1. clean W(110), reaction Ru(tmm)(CO)3 → C7H5O3Ru* + H* (by C-H scission; Ru(tmm)(CO)3 = tricarbonyl(trimethylenemethane)ruthenium) at a full inhibitor layer of 3-hexyne (bound by hexyne → C6H9* + ½ H2; 3.4 per nm²), supercell area of 1.48 nm²: optB88-vdW//r²SCAN+rVV10 (remark: not checked against measurements; the top may be a constrained point on the way into the layer) ΔETS (vs. separated reactants) 2.80 eV, activation barrier from the adsorbed state 3.40 eV, TS energy on the inhibited surface relative to that on the uninhibited surface, each at its best site 7.38 eV
2. second transition state in the aqueous cleavage of the Si-Cl bond of Si(SiH3)3-Cl (a cluster model of silicon after a halogen's etch) by acid hydrolysis with H3O⁺, 3 further explicit waters, etchant at 1 mol/L, associative path; at this point: Si-Cl breaks and H transfer: B3LYP-D4/C-PCM r(Si–Cl_leaving) 3.052 Å, unsigned wavenumber of the imaginary mode 539 cm⁻¹
3. vapor-phase oxidative addition (OA) step PtCl2(CO) + SiH2Cl2 → Pt(SiH2Cl)Cl3(CO): PBE0-D3(BJ)//ωB97X-D3(BJ) (remark: the same calculation in ωB97M-V missed its lab check on transition metals' reaction enthalpies; a species has a lower, rearranged form) reaction enthalpy ΔHr (298 K) -28.0 kJ/mol
4. gas-phase oxidative addition WCp2 + Si2H6 → W(SiH3)2Cp2: ωB97X-D3(BJ) Hirshfeld partial charge on W in the reaction product 0.12 e
5. amorphous In-Ga-Zn oxide (In:Ga:Zn = 1:3:6), O atom (neighbours Ga at 1.83 Å (which has 4 O), Zn at 1.85 Å (3 O), Zn at 1.94 Å (3 O); 2.5 Å from the defect) at an O vacancy holding one H (charge +1; as H on metal; the missing O was bonded to 2 Ga and 1 Zn; nearest metals Ga at 1.8 Å, Zn at 2.3 Å, Ga at 2.3 Å, Zn at 3.1 Å and Ga at 3.1 Å): HSE06 on r²SCAN geometries (remark: such values missed their lab check; a learned potential made the glass) C_Q(¹⁷O) 5.43 MHz, EFG asymmetry parameter η 0.26
6. H-terminated Si0.5Ge0.5(100)-(2×1) (one H per dimer atom), C atom (bonded to 3 H and N; one of 2 alike) of intact adsorbed 1,3-dimethylimidazol-2-ylidene, adsorbed at a surface density of 0.82 × 10¹⁴ per cm²: PBEsol ΔSCF on r²SCAN+rVV10 geometries (remark: one random arrangement of the alloy; at best metastable, as a reacted form is lower; a bond of the surface opens) C 1s XPS binding energy referred to the vacuum level of the surface before adsorption and calibrated to a single measured peak 291.50 eV
7. amorphous SiO2 with 4.1 OH per nm², carrying the product of O-H* + MoOF4 → O-MoOF3* + HF, reaction MoOF3* + H2 → MoHF3(OH)*, supercell area of 1.45 nm²: optB88-vdW//r²SCAN+rVV10 (remark: not checked against measurements; one patch of a glass that a learned potential made; the slab has a lower form) activation barrier from the adsorbed state 2.43 eV, ΔETS (vs. separated reactants) 2.27 eV, energy change of reaction from isolated reactants to adsorbed products 1.29 eV
8. Si0.5Ge0.5(100)-(2×1), with one Cl on each dimer atom versus amorphous SiO2 with 4.1 OH per nm², initial uptake of AsH3 with no inhibitor, precursor at 10 Pa: transition-state theory on ωB97M-V//r²SCAN+rVV10 (no better than guessing on published processes) (remark: r2SCAN+rVV10 missed its lab check on sticking probabilities; first steps on ideal surfaces, not a film's selectivity; one patch of a glass that a learned potential made; the limits are for a further step that takes 1 s or no time; the slab has a lower form; this approach missed its lab check on selectivity) lower bound on log10 S at 400 °C (S being the uptake rate on Cl-terminated SiGe divided by that on SiO2) 7.1, lower bound on log10 S at 500 °C (S being the uptake rate on Cl-terminated SiGe divided by that on SiO2) 6.2, lower bound on log10 S at 600 °C (S being the uptake rate on Cl-terminated SiGe divided by that on SiO2) 5.4, upper bound on log10 of the uptake rate ratio of Cl-terminated SiGe to SiO2 at 400 °C 10.4, upper bound on log10 of the uptake rate ratio of Cl-terminated SiGe to SiO2 at 500 °C 9.0, upper bound on log10 of the uptake rate ratio of Cl-terminated SiGe to SiO2 at 600 °C 8.0
9. the gas-phase ion-pair formation e⁻ + NbF5(NH3) → NbF4(NH3)⁺ + F⁻ + e⁻: PBE0-D3(BJ)//ωB97X-D3(BJ) (remark: not checked against measurements) thermodynamic threshold (T = 0 K) 9.22 eV
10. substitutional Al on the W site in amorphous W50Si20N30, unweighted average over sites: RPBE on r²SCAN geometries (remark: not checked against measurements; a learned potential made the glass; other atoms move most in some hops; sites were chosen for an easy hop of the host's atom) Em (hop into adjacent W vacancy) 0.71 eV
11. amorphous indium-gallium oxide (3:1 In:Ga), O atom (bonded to 2 In and 1 Ga; 3.51 Å from the defect) at an O vacancy (charge +2; the missing O was bonded to 1 In and 2 Ga; nearest metals Ga at 2.0 Å, Ga at 2.1 Å, In at 2.2 Å, Ga at 3.2 Å and In at 3.2 Å): HSE06 on r²SCAN geometries (remark: such values missed their lab check; a learned potential made the glass) C_Q(¹⁷O) 4.45 MHz
12. gaseous InF2(OH), name: difluoro(hydroxo)indium: ωB97M-V//ωB97X-D3(BJ) E(cation, optimized) − E(cation, neutral geometry) -1.10 eV, ΔE_relax (anion, neutral geometry → anion geometry) -1.05 eV